- LuBi(BO3)2 [R-3]: r²SCAN + SOC valence spin splitting 0.00 meV, valence spin splitting coefficient α 0.00 eV Å, conduction spin splitting 0.00 meV, conduction spin splitting coefficient α 0.00 eV Å
- Ti2MnCoPt2Al2 [P-4m2]: r2SCAN (remark: metallic, and in good metals electrons carry most of the heat) bulk over shear modulus 1.90, longitudinal sound speed 5.80 km/s, transverse sound speed 3.23 km/s, mean sound speed 3.59 km/s, Debye temperature 446 K, minimum lattice thermal conductivity 1.2 W/(m K)
- BiCu3Se3 [R-3]: r2SCAN shear modulus 10.3 GPa, Young's modulus 28.4 GPa, Poisson ratio 0.39, density 7.18 g/cm³, hydrostatic bulk modulus 42.0 GPa, universal anisotropy index 9.8
- Ca2CdSnBr8 [P2/m]: r²SCAN+rVV10 distance to the next valence band 1.08 eV